Computed values

We ran LAK on r2SCAN geometries on a Zn atom (bonded to 4 O; 3.40 Å from the defect) at interstitial H (charge -1; as a hydroxyl; nearest metals In at 2.6 Å, In at 2.6 Å, Ga at 2.6 Å, In at 3.0 Å and In at 3.1 Å) in In-Ga-Zn oxide (amorphous, 2:1:1 metal atomic ratio) (remark: such values missed their lab check; a learned potential made the glass; it may ionize in a larger cell; metals trap two of the electrons, and in HSE06 such forms are almost never as stable as charge +1; includes a lasting rearrangement of the glass) and found that its ⁶⁷Zn NQCC (C_Q) is 18.6 MHz.
When a Zn atom (bonded to 4 O at 1.97 to 2.08 Å) in amorphous InGaZnO4 of low density (4.75 g/cm³) (defect-free, quenched sample 3) is calculated with LAK on r2SCAN geometries (remark: such values missed their lab check; a learned potential made the glass), the ⁶⁷Zn NQCC (C_Q) is 11.8 MHz.
When a Zn atom (bonded to 4 O; 3.91 Å from the defect) at an O vacancy holding one H (charge -1; as H on metal; the missing O was bonded to 3 In and 1 Ga; nearest metals Ga at 1.6 Å, In at 2.2 Å, In at 2.4 Å, In at 2.5 Å and Ga at 3.4 Å) in In-Ga-Zn oxide (amorphous, 2:1:2 metal atomic ratio) is calculated with LAK on r2SCAN geometries (remark: such values missed their lab check; a learned potential made the glass; it may ionize in a larger cell; metals trap two of the electrons, and in HSE06 such forms are almost never as stable as charge +1; includes a lasting rearrangement of the glass), the ⁶⁷Zn NQCC (C_Q) is 19.5 MHz.
We ran r²SCAN on a Zn atom (bonded to 4 O; 3.80 Å from the defect) at interstitial H (charge -1; as H on metal; nearest metals In at 1.7 Å, In at 1.9 Å, In at 2.7 Å, In at 2.8 Å and In at 3.4 Å) in amorphous In-Zn-O with In:Zn = 1:1 (remark: such values missed their lab check; a learned potential made the glass; usually not the lowest form at this charge; the sign means little, as η is near 1) and found that its ⁶⁷Zn NQCC (C_Q) is -26.6 MHz and its EFG tensor asymmetry is 0.94.
We ran HSE06 on r2SCAN geometries on a Zn atom (bonded to 4 O; 2.69 Å from the defect) at interstitial H (charge +1; as a hydroxyl; nearest metals Ga at 2.5 Å, Zn at 2.6 Å, Zn at 2.6 Å, Zn at 2.7 Å and Zn at 2.7 Å) in In-Ga-Zn oxide (amorphous, 1:3:2 metal atomic ratio) (remark: such values missed their lab check; a learned potential made the glass) and found that its ⁶⁷Zn NQCC (C_Q) is -12.8 MHz.
When a Zn atom (bonded to 4 O; 3.63 Å from the defect) at an O vacancy holding one H (charge +1; as H on metal; the missing O was bonded to 1 In, 2 Ga and 1 Zn; nearest metals Ga at 1.8 Å, Ga at 2.1 Å, In at 2.2 Å, Zn at 2.4 Å and Zn at 3.6 Å) in In-Ga-Zn oxide (amorphous, 1:2:1 metal atomic ratio) is calculated with HSE06 on r2SCAN geometries (remark: such values missed their lab check; a learned potential made the glass), the ⁶⁷Zn NQCC (C_Q) is -23.4 MHz.
We ran LAK on r2SCAN geometries on a Zn atom (bonded to 4 O; 3.54 Å from the defect) at an O vacancy holding one H (charge -1; as H on metal; the missing O was bonded to 1 In, 1 Ga and 2 Zn; nearest metals Zn at 2.0 Å, Ga at 2.0 Å, In at 2.1 Å, Zn at 2.3 Å and Zn at 3.4 Å) in In-Ga-Zn oxide (amorphous, 1:1:2 metal atomic ratio) (remark: such values missed their lab check; a learned potential made the glass; it may ionize in a larger cell; metals trap two of the electrons, and in HSE06 such forms are almost never as stable as charge +1) and found that its ⁶⁷Zn NQCC (C_Q) is 26.2 MHz.
When a Zn atom (bonded to 4 O; 2.61 Å from the defect) at interstitial H (charge +1; as a hydroxyl; nearest metals Zn at 2.4 Å, Zn at 2.6 Å, Zn at 2.6 Å, Zn at 2.6 Å and Zn at 2.7 Å) in amorphous Ga-Zn-O with Ga:Zn = 1:5 is calculated with LAK on r2SCAN geometries (remark: such values missed their lab check; a learned potential made the glass), the ⁶⁷Zn NQCC (C_Q) is 21.3 MHz.